Compound  Space group  Case  Method  Remark  Perpendicular strain ε_⊥ at an in-plane biaxial strain of 14% [%]  Perpendicular strain ε_⊥ at an in-plane biaxial strain of 16% [%]  Perpendicular strain ε_⊥ at an in-plane biaxial strain of 18% [%]  Perpendicular strain ε_⊥ at an in-plane biaxial strain of 20% [%]  Perpendicular strain ε_⊥ at an in-plane biaxial strain of 22% [%]  Perpendicular strain ε_⊥ at an in-plane biaxial strain of 24% [%]
Al3 Nb1  I4/mmm  D0₂₂ structure, equibiaxial tension in (110), normal direction relaxed  r2SCAN  past the first instability in r2SCAN  -2.4  -2.7  -2.9  -3.2  -3.4  -3.6